Simulation summary

| Formula | Symmetry | System | Theory | Remark | Result |
|---|---|---|---|---|---|
| NiSi | - | slab model of the (100) surface, film thickness ~10 Å | LDA | - | electron work function 4.84 eV |
| orthorhombic SnSi2Ge3 | Imm2, #44 | - | LDA | doubtful: the gap is so narrow that the bands may be inverted | reciprocal of the direction-averaged inverse hole effective mass 0.086 m_0 |
| rhombohedral ordered LiTa0.25Nb0.75O3 | R3, #146 | - | r²SCAN | - | mean atomic volume 10.5 A^3/atom |
| cubic NiCoBeGe | F-43m, #216 | - | PBEsol | - | density of states within about 0.2 eV of the Fermi energy 0.623 states/eV per atom; Fermi velocity averaged over the Fermi surface 3.836 10⁵ m/s; spin polarization near the Fermi level -19.25 %; largest single-site spin moment (m_max) 0.514 μ_B |
| monoclinic Zn2Ba3As4 | C2/m, #12 | (010) surface, 4.5 Å slab | PBE | - | CBM depth below vacuum 2.28 eV |
| tetragonal ordered Mg0.5Zn0.5O | P-4m2, #115 | - | PBEsol | - | isotropic shear modulus μ (Hill approximation) 42.42 GPa; modulus of elasticity (Hill average) 114.9 GPa; enthalpy of mixing ΔH_mix from the F-43m end members ZnO and MgO -12.91 meV per atom |
| Tl2O | - | 2D form | r2SCAN+D3(BJ)-ATM | - | CBM depth below vacuum 3.75 eV |
| TiAl | P-6m2 | (11-20) surface, 8.6 Å film | EAM (force field) | - | E_surf 1.26 J m⁻² |
| trigonal W2Si3C5 | P3m1, #156 | - | r²SCAN | - | density of states within about 0.4 eV of the Fermi energy 0.346 states/eV per atom |
| CsRbH4P2O8 | Pm | - | MACE-MPA-0 (machine-learned potential) | - | ΔHf -2.01 eV per atom |
| cubic ordered Sn0.375Si0.625 | P-43m, #215 | - | GFN1-xTB (tight binding) | - | B0 73 GPa |
| rhombohedral ScSbSeTe2 | R3m, #160 | neutral Te vacancy (next to 3 Sc), -1% biaxial epitaxial strain on (0001) (ordered-phase indexing), 35-atom simulation cell | PBE | doubtful | density of states within about 0.4 eV of the Fermi energy 0.274 states/eV per atom |
| NbSiC2 | P3m1 | (11-20) surface, 4.8 Å film | r²SCAN | doubtful: it includes the strain energy of another functional's geometry | E_surf 2.05 J m⁻² |
| hexagonal ordered Hf0.5Ti0.5N | P-6m2, #187 | - | PBEsol | - | density of states within about 0.2 eV of the Fermi energy 0.267 states/eV per atom; Fermi velocity averaged over the Fermi surface 4.252 10⁵ m/s; isotropic shear modulus μ (Hill approximation) 160.7 GPa; modulus of elasticity (Hill average) 405.3 GPa; C11 546.3 GPa; C12 157.2 GPa |
| In3AsSb2 | P3m1 | neutral Sb vacancy (site 1 of 2), 24-atom cell | PBE | doubtful | density of states within about 0.4 eV of the Fermi energy 0.171 states/eV per atom |
| cubic K2PtBr6 | Fm-3m | (111) surface, 12.2 Å film | SevenNet-0+D3(BJ) (machine-learned potential) | - | E_surf 0.18 J m⁻² |